crystal; space group; case; measured; theory; remark; theoretical Eg^dir [eV]
h-ScN; P63/mmc; -; ScN (rock-salt, Fm-3m): smallest direct gap 2.1 eV; GW (G₀W₀@LDA); -; 2.340
K2Te; P63/mmc; -; -; LDA; -; 1.502
alpha-CsPbI3; -; -; -; PBE0; -; 2.690
GeSiO4; Cmmm; -1.5% uniaxial strain along [100]; -; GW (G₀W₀@PBE); -; 5.654
SrCd3F8; Pm-3m; at 4 GPa; -; PBEsol; -; 3.591
KLiTaNbO6; R3; -; -; PBEsol; -; 2.640
wurtzite ZnS; P63mc; -; band gap 3.91 eV (2H, 2 K, gap at Gamma); rev-vdW-DF2; -; 1.927
SiSn; Imm2; -; -; LAK; -; 0.274
In2GaAsSb2; P3m1; at 4.5 GPa; -; HSE06; -; 0.243
Bi3SbS6; -; freestanding sheet; -; PBE; -; 1.216
GeSi2; Cm; +2% uniaxial strain along [010]; -; LDA; -; 0.528
Mg2TiSnO6; R3; -; -; HSE06; -; 4.867
HfSiO4; Pmmm; at 5 GPa; -; PBE; -; 1.919
SnGe3Se4; Pm; -; -; r²SCAN; doubtful: the gap is so narrow that the bands may be crossed or inverted; 0.076
ScAlO3; R3c; -; -; r²SCAN; -; 5.462
marcasite FeS2; -; -0.8% uniaxial strain along [001]; -; PBE0; -; 3.455